r2SCAN meta-GGA gives InYBa3Sb4 (space group Pnnm, No. 58) a volume of 38 Å³/atom.
r2SCAN meta-GGA predicts that WGaLaO6 (space group Pmmn, No. 59) has a net magnetic moment of 0.0 μB/atom.
r2SCAN+rVV10 predicts that Co3NiS4 (space group R-3m, No. 166) has a volume of 16 Å³/atom.
r2SCAN meta-GGA gives Al4Mo3B2 (space group P2_1/m, No. 11) a volume of 13 Å³/atom.
r2SCAN+U gives BeCu2O3 (space group P-4m2, No. 115) a formation energy of -1.5 eV/atom.
r2SCAN+rVV10 predicts that the (210) surface of CdTe (space group Pa-3) (remark: perhaps lowered by a distortion) has a surface energy of 0.4 J/m2.
r2SCAN meta-GGA predicts that NaSbBrF3 (space group R32) has a density of 3.69 g/cm³, an energy above competing phases of 64 meV/atom and a cohesive energy of 3.48 eV/atom.
r2SCAN meta-GGA predicts that Ca2SnPF3 (space group P-3m1) has a volume of 19 Å³/atom.